Calculated properties

When the reaction CO2* → CO* + O* on Mo(110) precovered with 10.7 CO per nm² (1.12 nm² cell) is calculated with RPBE//rev-vdW-DF2 (remark: not checked against measurements), the ΔE_rxn (species adsorbed separately) is 0.34 eV.
We ran rev-vdW-DF2//r2SCAN+rVV10 on the etch step (*Si)2(*SiH)SiH + F(g) → (*Si)2(*SiH)Si• + HF(g) (F• taking H) on Si(100)-(2×1):H with one H on each dimer atom (A = 1.18 nm² per surface cell) (remark: not checked against measurements) and found that its E_rxn, isolated reactants to isolated products is -2.74 eV, its energy change from the separated reactants to the products as adsorbed, desorption not included is -2.89 eV and its energy to desorb the gaseous product is 0.15 eV.
We ran RPBE//rev-vdW-DF2 on the reaction SiCl3F* → SiCl2F* + Cl* on Si-terminated C49-TiSi2(021) (axes a < c < b) (remark: not checked against measurements) and found that its ΔE_rxn (species adsorbed separately) is -0.66 eV.
We ran rev-vdW-DF2//r2SCAN+rVV10 on the reaction O-H* + HfCp2Me2 → O-Hf(C5H5)2Me* + CH4 (HfCp2Me2 = bis(cyclopentadienyl)dimethylhafnium) on amorphous SiO2 with 4.1 OH per nm² (1.45 nm² cell) (remark: not checked against measurements; one patch of a glass that a learned potential made; the slab has a lower form) and found that its ΔE, separated reactants → adsorbed products is -2.57 eV, its ΔE, separated reactants → separated products is -2.42 eV and its ΔE_des (gaseous product) is 0.15 eV.
When the reaction RuO(chd)* → Ru(chd)* + O* on Ru(10-11) (chd: 1,3-cyclohexadiene) is calculated with RPBE//rev-vdW-DF2 (remark: this method puts whole depositions too far uphill), the ΔE_rxn (species adsorbed separately) is -0.37 eV.
We ran optB88-vdW//rev-vdW-DF2 on the bond scission of adsorbed NHNH that gives NHN* and H* on rhodium (111) (remark: not checked against measurements) and found that its ΔE_rxn (species adsorbed separately) is -0.17 eV.
When CH2CCH(ads) → CH2(ads) + CHC(ads) on RhSi(011) with Si termination, MnP structure type, axes b < a < c is calculated with rev-vdW-DF2 (remark: not checked against measurements), the ΔE_rxn (species adsorbed separately) is 0.69 eV.
We ran r2SCAN+rVV10 on the reaction Si-N + H2 → Si-H + H-N of one molecule with one Si-N bond in a-SiN:H with 20 at.% H (Si44N62H26 model) (one typical bond, r = 1.71 Å, θ(Si–N–Si) = 111°/131° to it, nearest neighbors of attacked Si: 4 N, of leaving N: 3 Si) (remark: this method missed its lab check on reaction energies; the glass is a bond-switching model; the attacked bond doesn't fully break) and found that its product-state energy with the free molecule plus empty glass as the zero of energy (negative = more stable) is 1.79 eV.
When the reaction [C4H10N]* + Ru(tmm)(CO)3 → [C4H10N]Ru(tmm)(CO)2* + CO (Ru(tmm)(CO)3 = tricarbonyl(trimethylenemethane)ruthenium) at a full inhibitor layer of butylamine (bound by BuNH2 → C4H10N* + ½ H2; 5.6 per nm²), less one molecule per cell, on pristine TiN(100) (slab cell with a surface area of 1.78 nm²) is calculated with r2SCAN+rVV10 (remark: not checked against measurements; the separated products may be too high), the ΔE, separated reactants → separated products is 1.39 eV.
When the reaction Al(dmap)I2* → AlI2* + dmap* on Al-terminated θ-CuAl2(001) (dmap: 1-dimethylamino-2-propoxide) is calculated with optB88-vdW//rev-vdW-DF2 (remark: this method puts whole depositions too far uphill), the ΔE_rxn (species adsorbed separately) is 0.12 eV.
When the reaction Al(CH3CH(CH2)CH3)(iPr-amd)* → Al(iPr-amd)* + CH3CH(CH2)CH3* on Al/Ni-terminated NiAl(110) (iPr-amd: N,N'-diisopropylacetamidinate) is calculated with RPBE//rev-vdW-DF2 (remark: this method puts whole depositions too far uphill), the ΔE_rxn (species adsorbed separately) is -0.09 eV.
When the reaction CCCC* → 2 C2* on Al-terminated RuAl(100) is calculated with RPBE//rev-vdW-DF2 (remark: not checked against measurements), the ΔE_rxn (species adsorbed separately) is 0.13 eV.
We ran r2SCAN+rVV10//rev-vdW-DF2 on the reaction CHCH(O)CHCHC* → CCHCHCHO* + CH* on W(110) (remark: not checked against measurements) and found that its ΔE_rxn (species adsorbed separately) is -1.15 eV.
We ran RPBE//rev-vdW-DF2 on the reaction CNH* → NH* + C* on Si-terminated Mo5Si3(110) (remark: not checked against measurements) and found that its ΔE_rxn (species adsorbed separately) is -0.39 eV.
We ran rev-vdW-DF2 on iPr-amd* + H2O2* → HiPr-amd* + OOH* on the Cu(111) surface (HiPr-amd: N,N'-diisopropylacetamidine, iPr-amd: N,N'-diisopropylacetamidinate) (remark: not checked against measurements) and found that its ΔE_rxn (species adsorbed separately) is -0.29 eV.
When the surface reaction CH3CH(C)CH3* → CH3C(C)CH3* + H* on the Al-terminated γ-TiAl(110) surface is calculated with optB88-vdW//rev-vdW-DF2 (remark: not checked against measurements), the ΔE_rxn (species adsorbed separately) is -0.03 eV.
We ran rev-vdW-DF2 on the fragmentation Ta(NH2)(HI)I2(a) → Ta(NH2)I2(a) + HI(a) on (10-11)-oriented ε-TaN with nitrogen termination (remark: this method puts whole depositions too far uphill) and found that its ΔE_rxn (species adsorbed separately) is -0.61 eV.
We ran r2SCAN+rVV10//rev-vdW-DF2 on the reaction of adsorbed Nb(CH3)3Cl2 with adsorbed Si to form adsorbed Nb(CH3)3Cl and adsorbed SiCl on the Si-terminated (10-12) facet of NbSi2 (remark: this method puts whole depositions too far uphill) and found that its ΔE_rxn (species adsorbed separately) is -0.70 eV.
We ran RPBE//rev-vdW-DF2 on the elementary step CH3NH2* + * → CH3NH* + H* on TaSi2(10-12) with Si termination (remark: not checked against measurements) and found that its ΔE_rxn (species adsorbed separately) is -0.53 eV.
When the reaction SiH(CH3)3* → Si(CH3)3* + H* on Ir(111) is calculated with r2SCAN+rVV10//rev-vdW-DF2 (remark: not checked against measurements), the ΔE_rxn (species adsorbed separately) is -1.70 eV.
When SiCl3N(CH3)2* → N(CH3)2* + SiCl3* on the Si-terminated TiSi(210) surface (b < c < a) is calculated with optB88-vdW//rev-vdW-DF2 (remark: not checked against measurements), the ΔE_rxn (species adsorbed separately) is -0.90 eV.
When the reaction O-H* + Hf(NMe2)4 → O-Hf(NMe2)3* + HNMe2 (Hf(NMe2)4 = tetrakis(dimethylamido)hafnium) at a full inhibitor layer of (dimethylamino)trimethylsilane (bound by SiMe3(NMe2) + H* → SiC3H9* + C2H7N; 2.5 per nm²), less one molecule per cell, on a-HfO2 slab with 6.7 surface OH per nm² (slab cell with a surface area of 1.19 nm²) is calculated with r2SCAN+rVV10 (remark: not checked against measurements; one patch of a glass that a learned potential made), the ΔE, separated reactants → adsorbed products is -1.57 eV and the ΔE, separated reactants → separated products is -1.46 eV.
When the step in which adsorbed MoF6 and adsorbed SiCl3 react to give adsorbed MoF5 and adsorbed SiCl3F on Si-terminated tetragonal MoSi2(112) is calculated with rev-vdW-DF2 (remark: this method puts whole depositions too far uphill), the ΔE_rxn (species adsorbed separately) is 0.02 eV.
When the reaction CoCp(CO)* → Co(CO)* + (Cp)* on Al/Co-terminated CoAl(110) is calculated with r2SCAN+rVV10//rev-vdW-DF2 (remark: this method puts whole depositions too far uphill; the energy of spin polarization is rev-vdW-DF2's; the slab's lower magnetic state isn't used), the ΔE_rxn (species adsorbed separately) is 1.14 eV.